Computed values

LiInSi₂O₆ pyroxene, substitutional Zn impurity at the In site, 1 of 4 replaced | DFT (PBEsol) | total spin magnetic moment of the cell: 1 Bohr magnetons | max. atomic spin moment ms: 0.173 Bohr magnetons
Be3ZnS2Se2 in Cmm2, As substituting for S, 1 in 8 | r2SCAN+rVV10 | total spin magnetic moment of the cell: 1 Bohr magnetons | max. atomic spin moment ms: 0.254 Bohr magnetons
MnAu₁₄Ge in Amm2, #38, neutral Au vacancy (site 5 of 7), 32-atom supercell | HISS (remark: doubtful) | total spin magnetic moment of the cell: 8.994 Bohr magnetons
Sr₃InCrO₆ in R-3c, #167, substitutional Tl impurity at the In site, 1 of 4 replaced | vdW-DF2 (remark: not the ground state) | total spin magnetic moment of the cell: 12 Bohr magnetons | max. atomic spin moment ms: 2.632 Bohr magnetons
ordered Cs₁.₅Li₁.₅As in R-3m, #166, substitutional Pb impurity at the Li site, 1 of 12 replaced | TASK | total spin magnetic moment of the cell: 1.002 Bohr magnetons | max. atomic spin moment ms: 0.234 Bohr magnetons
A-Gd₂O₃, substitutional Cl impurity at the O site (4-fold site), 1 of 18 replaced | DFT (PBEsol) | total spin magnetic moment of the cell: 83 Bohr magnetons | max. atomic spin moment ms: 6.817 Bohr magnetons
TlCdZrF7 in Cmcm, Au substituting for Cd, 1 in 4 | DFT (PBEsol) | total spin magnetic moment of the cell: 1 Bohr magnetons | max. atomic spin moment ms: 0.596 Bohr magnetons
monoclinic Ag₂CO₃, substitutional Co impurity at the C site, 1 of 6 replaced | r2SCAN+rVV10 (remark: doubtful: the moment doesn't fit the electron count, so bands are partly filled on this k-mesh) | total spin magnetic moment of the cell: 4 Bohr magnetons | max. atomic spin moment ms: 2.724 Bohr magnetons
LiSrP in P-6m2, Lu substituting for Sr, 1 in 8 | r2SCAN+rVV10 | total spin magnetic moment of the cell: 0.957 Bohr magnetons | max. atomic spin moment ms: 0.065 Bohr magnetons
double perovskite Ba₂MgMoO₆, substitutional Sb impurity at the Mg site, 1 of 4 replaced | BEEF-vdW | total spin magnetic moment of the cell: 2.924 Bohr magnetons | max. atomic spin moment ms: 0.757 Bohr magnetons
ScPd₂Ni in P4/mmm, #123, substitutional Cu impurity at the Ni site, 12.5% Cu-doped | DFT (PBEsol) (remark: doubtful) | total spin magnetic moment of the cell: 1.508 Bohr magnetons
LiYPo₂ in R-3m, #166, neutral Y vacancy, 28-atom supercell | r2SCAN meta-GGA (remark: doubtful) | total spin magnetic moment of the cell: 1 Bohr magnetons